First-principles data

| Compound | Space group | System | Theory | Cell volume per atom [Å3/atom] |
|---|---|---|---|---|
| Ta3Pd intermetallic | Cmmm, no. 65 | - | r²SCAN | 17 |
| Au2SnSb2 | R-3m | - | GGA-PBEsol | 23 |
| SrMoS3 (strontium molybdenum sulfide) | Pm-3m, no. 221 | 6 GPa | HSE | 20 |
| FePd8Cu2 intermetallic | C2/m, no. 12 | +1% (001) biaxial strain | EAM (force field) | 14 |
| ordered CuS0.5Te0.5 | R3m, no. 160 | 4.5 GPa | MACE-MPA-0 (machine-learned potential) | 20 |
| ordered TiW0.5Mo0.5Co4 | P3m1, no. 156 | 1.5 GPa | MACE-MPA-0 (machine-learned potential) | 12 |
| Au4AgSb | Cmmm | - | SG4 | 18 |
| CsIrS2 | P63/mmc | - | PET-OMat-S (machine-learned potential) | 23 |